DFT results

Task: estimate the HSE06 ΔSCF on r2SCAN+rVV10 geometries result for a surface N atom (bonded to 2 Si, and to Si of the adsorbate; 0.3 Å below the adsorbate-free surface's top heavy atom) beside reacted trisilylamine (split into H6NSi3 (on N and Si) and 3 × H (on Si)) on pristine β-Si3N4(0001) (surface coverage 0.67 nm⁻²) (remark: its lab check passed, but had no case like this; the surface is metastable, as it has a lower form; other products may be lower).
Answer: N 1s core-level binding energy (CLBE, from the surface's pre-adsorption vacuum level, aligned to one measured peak) 403.55 eV and XPS chemical shift of N 1s from the substrate component 0.89 eV

Q: What does r2SCAN ΔSCF on r2SCAN+rVV10 geometries give for an N atom (in C4H11GaN2; bonded to 2 C and Ga; accepting an H bond from O; one of 2 alike) of the adsorbed product of the step O-Ga(NMe2)2* + H → O-Ga(NMe2)(NMeCH2)* + H2 (earlier: Ga(NMe2)3 monomer binds at O-H and loses NMe2 as HNMe2) on hydroxylated α-cristobalite SiO2(101) (single silanols, 4.9 OH/nm²) (surface coverage 0.61 nm⁻²) (remark: its lab check passed, but had no case like this; the product may have lower forms)?
A: The N 1s core-level binding energy (CLBE, from the surface's pre-adsorption vacuum level, aligned to one measured peak) is 404.26 eV.

Task: estimate the PBEsol ΔSCF on r2SCAN+rVV10 geometries result for an N atom (in C6H19AlN3; bonded to 2 C and Al) of reacted Al(NMe2)3 (turned into C6H19AlN3 (with H from the slab, on O)) on OH- and H-passivated Si(100)-2×1 (one of each per dimer, OH lining one side of the row and H the other) (surface coverage 0.85 nm⁻²) (remark: its lab check passed, but had no case like this; the surface is metastable, as it has a lower form; other products may be lower).
Answer: N 1s core-level binding energy (CLBE, from the surface's pre-adsorption vacuum level, aligned to one measured peak) 402.66 eV

Task: estimate the r2SCAN ΔSCF on r2SCAN+rVV10 geometries result for an N atom (in NH2; bonded to 2 H, and to Ti of the surface; accepting an H bond from O) of the adsorbed product of the step NH3 → NH2* + H* (NH3 dissociates at a bond to H) on bare rutile TiO2(110) (coverage 0.87 per nm²) (remark: the product may have lower forms).
Answer: N 1s core-level binding energy (CLBE, from the surface's pre-adsorption vacuum level, aligned to one measured peak) 403.52 eV